Computed values

LAK on r2SCAN geometries gives a Ga atom (bonded to 4 O; 3.60 Å from the defect) at interstitial H (charge -1; as a hydroxyl; nearest metals Ga at 2.4 Å, In at 2.7 Å, Ga at 2.7 Å, In at 2.9 Å and Ga at 3.2 Å) in melt-quenched amorphous InGaZnO4 (quench rate 3 K/ps) (remark: such values missed their lab check; a learned potential made the glass; it may ionize in a larger cell; metals trap two of the electrons, and in HSE06 such forms are almost never as stable as charge +1) a quadrupole coupling C_Q of ⁷¹Ga of 17.3 MHz.